First-principles data

[r2SCAN+rVV10] one V atom on free-standing monolayer 1H-MoS2 with O in place of one S of the upper face, where it lands from below: QTAIM charge of V = 1.06 e, atomic moment of vanadium by Hirshfeld analysis = 3.12 Bohr magnetons, total magnetic moment = 5 Bohr magnetons, shortest V-S distance = 2.29 angstrom, shortest V-Mo distance = 2.84 angstrom
[r2SCAN meta-GGA] hexagonal germanium (space group P63/mmc, hexagonal), V substituting for Ge at the I3-type (T2) stacking fault on the (0001) plane, q = +1 (remark: the charge may not stay on the guest): Bader charge of V at the site nearest the fault plane = 1.03 e, nearest-neighbour distance of V at the site closest to the fault plane = 2.463 angstrom, vanadium Bader net charge away from the fault (bulk-like site) = 1.03 e, V nearest-neighbour distance far from the fault plane = 2.466 angstrom
[r2SCAN+rVV10] V single atom on pristine 1T-phase PtS2 monolayer, free-standing, relaxed adsorption geometry: QTAIM charge of V = 1.53 e, atomic moment of vanadium by Hirshfeld analysis = 1.51 Bohr magnetons, total magnetic moment = 1 Bohr magnetons, shortest V-S distance = 2.27 angstrom, shortest V-Pt distance = 2.43 angstrom
[r2SCAN meta-GGA] an extra V atom in amorphous Ta4N5, relaxed from the largest voids, mean over sites (remark: a learned potential made the glass): Bader charge of V at its equilibrium site = 1.36 e, V_Bader(V) at the energy minimum = 9.8 Å³, magnetic moment of V at its equilibrium site = 1.20 Bohr magnetons, nearest-neighbor distance of V in the relaxed structure = 1.98 angstrom